Q: What does PBEsol give for ordered Hf₀.₅Ti₀.₅O₂ (Pmc2₁)?
A: The calculated lowest direct band-gap energy E_dir is 3.095 eV.